Calculated properties

Crystal & Space group & Method & G-modulus [GPa] & Young's modulus E [GPa] \\
\hline
SrPb2SnTeSe3 & Pmmm & r2SCAN+rVV10 & 27 & 69 \\
Ti7Mn8Ga & R3m & r2SCAN meta-GGA & 31 & 70 \\
vanadyl arsenate & P1, triclinic & r2SCAN meta-GGA & 7 & 15 \\
Mn2Ir & I41/amd & r2SCAN meta-GGA & 105 & 259 \\